amorphous InGaZnO4 (cooled at 270 K/ps), In atom (bonded to 5 O and 1 H; to 5 O without the defect; 1.98 Å from the defect) at interstitial H (charge -1; as H on metal; nearest metals Zn at 1.7 Å, In at 2.0 Å, Zn at 2.1 Å, Ga at 2.7 Å and Ga at 3.4 Å) by r2SCAN meta-GGA (remark: not checked against measurements; a learned potential made the glass; usually not the lowest form at this charge; without the cell's charged background, about 0.2 eV higher per unit of positive charge; with the core hole its sign may differ) => initial-state In 1s binding-energy shift (relative to its element's mean in the defect-free film) -0.08 eV, initial-state In 1s binding-energy shift (relative to the same atom without the defect) 0.22 eV
amorphous 4:2:3 indium-gallium-zinc oxide, In atom (with a share of the trapped electrons; neighbours O at 2.08, 2.13, 2.23 and 2.52 Å; nearest metal Ga at 2.69 Å; 1.69 Å from the defect) at an O vacancy (charge 0; the missing O was bonded to 1 In, 1 Ga and 1 Zn; nearest metals Ga at 1.5 Å, In at 1.7 Å, Zn at 2.3 Å, In at 3.2 Å and Zn at 3.4 Å) by r2SCAN meta-GGA (remark: not checked against measurements; a learned potential made the glass; with the core hole its sign may differ) => initial-state In 1s binding-energy shift (relative to its element's mean in the defect-free film) 0.40 eV, initial-state In 1s binding-energy shift (relative to the same atom without the defect) 0.60 eV